Task: estimate the HSE06 result for K8SrCaW4ReO20(AsO4) (P1).
Answer: volume 19 Å3/atom